formula; system; method; remark; IAO partial charge on N in the ground state [e]
SiO2 on Si3N4; "N atom (bonded to 3 Si at 1.73 to 1.79 Å; 2.5 Å from the defect's centre; 3.2 Å into the amorphous Si3N4 from the interface) at interstitial O (charge -2; 2.6 Å into the amorphous Si3N4 from the interface) in a stack"; HSE06; one small model of the interface; -1.12